## monoclinic Ag16RhSn7Se16S8 [#6]
r2SCAN+rVV10 results
D_calc: 5.72 g/cm^3
E_hull (compound itself excluded from the hull): 81 meV atom⁻¹
cohesive energy per atom: 3.33 eV/atom
DOS at the Fermi level: 0.21 per eV per atom

## trigonal MgSb4Te7 [#164]
vdW-DF3-opt2 results
D_calc: 6.15 g/cm^3
E_hull (compound itself excluded from the hull): 4 meV atom⁻¹